First-principles data

DFT (PBEsol) gives a (001) slab of tetragonal intermetallic RuPt2 (I4/mmm, tetragonal) (film 5.8 angstroms in thickness) (remark: doubtful) a N(E) within ~0.2 eV of EF of 1.391 states/eV per atom.
HSE06 hybrid DFT gives rhombohedral niobium tungsten aluminum nitride NbW3Al2N6 (R3, rhombohedral) a bulk elastic modulus of 273 GPa.
HSE12s gives a (110) slab of tetragonal intermetallic MgAu2Bi (P4/mmm, tetragonal) (film 9.7 angstroms in thickness) a computed band gap of 0.0 eV.
r2SCAN meta-GGA gives orthorhombic intermetallic TaMoRhCo (Fmmm, orthorhombic) an isotropic aggregate VP of 5.360 km/s, an aggregate shear-wave velocity VS of 2.490 km/s and a Debye temperature ΘD from the average sound velocity of 344.9 K.
HSE06 hybrid DFT gives a neutral missing Si atom (next to 1 Fe, 6 Mn and 6 Si) in rhombohedral manganese iron silicide Mn3FeSi4 (R3, rhombohedral) (32-atom cell, chemical potentials of the pure elements) (remark: doubtful: it includes the strain energy of another functional's geometry) a formation enthalpy of 0.9 eV.
DFT-LDA predicts that a (110) slab of tetragonal intermetallic W4Pt5Cu (P4/mmm, tetragonal) (film 7.7 angstroms in thickness) has a WF of 4.8 eV.
MACE-MPA-0 (machine-learned potential) predicts that InSnAu4Sb2Bi4 (Pm) has an enthalpy of formation of -0.1 eV atom⁻¹.
mBEEF predicts that Ni2GeO4 (Fd-3m) has a highest spin magnetic moment among all atomic sites of 1.667 μB. Experimentally, it has an ordered moment of 2.2 μB (cubic, for Ni, 4.2 K).
HSE06 hybrid DFT predicts that a substitutional Ga impurity at the Al site in tetragonal copper zinc aluminum selenide Cu2ZnAlSe4 (I-42m, tetragonal) (1 of 4 replaced) has a ΔE_sub of 0.7 eV.
LDA+SOC gives a (001) slab of tetragonal intermetallic InSn2 (I4/mmm, tetragonal) (film 14.7 angstroms in thickness) (remark: doubtful) a N(E) within ~0.2 eV of EF of 0.618 states/eV per atom.
DFT (PBEsol) gives a neutral missing Sr atom in tetragonal intermetallic SrTiPd6 (P4/mmm, tetragonal) (32-atom supercell) a N(E) within ~0.4 eV of EF of 0.745 states/eV per atom.
r2SCAN meta-GGA gives a substitutional S impurity at the N site in hexagonal barium iron nitride Ba3FeN3 (P6_3/m, hexagonal) (1 of 12 replaced) a N(E) within ~0.4 eV of EF of 0.251 states/eV per atom, a spin polarization ratio near the Fermi energy of 4.59 %, a M_tot per cell of 0.900 μB and a highest spin magnetic moment among all atomic sites of 2.474 μB.
HSE06 hybrid DFT predicts that a (10-11) slab of trigonal intermetallic Mg2ScPd2 (P-3m1, trigonal) (film 12.7 angstroms in thickness) (remark: doubtful: it includes the strain energy of another functional's geometry) has a surface energy γ of 1.1 J m-2.
SCAN predicts that Cd substituting for Mg (next to 6 Ga and 6 Mg) in Mg2Ga (P-62m) (1 in 24) has a N(E) within ~0.4 eV of EF of 0.386 states/eV per atom.
SevenNet-0 (machine-learned potential) predicts that a substitutional S impurity at the O site (site 2 of 10) in triclinic tantalum niobium oxide TaNb3O10 (P1, triclinic) (1 of 20 replaced) has a ΔE_sub of 3.2 eV.
PBEsol+D3(BJ) gives a 2D form of monoclinic SnTeS4 (P2/m, monoclinic) (number of layers: 2) an electron affinity of 5.2 eV.
DFT (PBEsol) predicts that a substitutional Ta impurity at the vanadium site in orthorhombic tungsten titanium vanadium oxide WTiV2O8 (Cmmm, orthorhombic) (1 of 4 replaced) has a N(E) within ~0.4 eV of EF of 0.446 states/eV per atom, a spin polarization ratio near the Fermi energy of 41.49 %, a M_tot per cell of 6.061 μB and a highest spin magnetic moment among all atomic sites of 1.459 μB.
DFT-LDA gives a neutral Ru-on-Sc antisite (next to 4 Pt and 4 Ru) in trigonal intermetallic Sc3Ru2Pt (P-3m1, trigonal) (36-atom cell, chemical potentials of the pure elements) (remark: doubtful: it includes the strain energy of another functional's geometry) a formation enthalpy of 3.3 eV.
PET-OMat-S (machine-learned potential) gives a substitutional Zn impurity at the Cu site in orthorhombic intermetallic Hf4Ir3Cu (Pmm2, orthorhombic) (1 of 4 replaced) a ΔE_sub of 0.0 eV.
DFT (PBEsol) gives a neutral Te-on-Y antisite (next to 3 Se and 3 Te) in rhombohedral Y8ZnTe4Se3 (R-3m, rhombohedral) (32-atom cell, chemical potentials of the pure elements) a formation enthalpy of 2.6 eV.
HSE06 hybrid DFT gives a neutral Cu-on-Ti antisite in orthorhombic intermetallic TiNi2CuAl2 (Amm2, orthorhombic) (24-atom supercell) a N(E) within ~0.4 eV of EF of 0.406 states/eV per atom.
r²SCAN+D3(BJ)-ATM gives a (010) slab of monoclinic Ga3Al2PAs4 (Cm, monoclinic) (film 6.0 angstroms in thickness) an ionization potential of 5.5 eV.
DFT (PBEsol) predicts that a (110) slab of cubic caesium hexafluoroplatinate(IV) (Cs2PtF6) (Fm-3m, cubic) (film 12.7 angstroms in thickness) has an ionization potential of 6.5 eV.
PET-MAD-S 1.6 (machine-learned potential) predicts that trigonal magnesium yttrium arsenide Mg2YAs2 (P-3m1, trigonal) (remark: without LO-TO splitting) has a maximum zone-center phonon frequency (no LO-TO splitting) of 291 cm^-1.